## cleavage of the ZrCl–O bond in gas-phase ZrOCl
B2GP-PLYP-D3(BJ)//ωB97X-D3(BJ) results
remark: not checked against measurements; a ground state's spin is unsure
bond dissociation energy at 0 K: 8.07 eV

## gas-phase dissociation ZrCl3(Me-amd) → ZrCl2(Me-amd) + Cl, Me-amd: N,N'-dimethylacetamidinato
r2SCAN-D4//ωB97X-D3(BJ) results
remark: not checked against measurements
bond dissociation energy at 0 K: 4.79 eV

## the gas-phase dissociation RuCl(OH) → Ru(OH) + Cl
r2SCAN-D4//ωB97X-D3(BJ) results
remark: not checked against measurements
bond dissociation energy at 0 K: 4.38 eV

## the gas-phase dissociation SiH2(OH) → SiH2 + OH
ωB97M-V//ωB97X-D3(BJ) results
remark: not checked against measurements
bond dissociation energy at 0 K: 4.12 eV

## CF3CHO(g) dissociating to CF3(g) and HCO(g), parent molecule: trifluoroacetaldehyde
r2SCAN-D4//ωB97X-D3(BJ) results
remark: not checked against measurements
bond dissociation energy at 0 K: 3.23 eV

## reaction LuBr(g) → Lu(g) + Br(g)
B2GP-PLYP-D3(BJ)//ωB97X-D3(BJ) results
remark: not checked against measurements; includes a large, rough spin-orbit shift; an atom's spin-orbit lowering may be too small
bond dissociation energy at 0 K: 5.06 eV

## gas-phase dissociation Nb(NtBu)Cl3 → NbCl3 + NtBu
PBE0-D3(BJ)//ωB97X-D3(BJ) results
remark: not checked against measurements
bond dissociation energy at 0 K: 5.49 eV

## gas-phase dissociation SiF2(OEt) → SiF(OEt) + F
B2GP-PLYP-D3(BJ)//ωB97X-D3(BJ) results
remark: not checked against measurements
bond dissociation energy at 0 K: 4.51 eV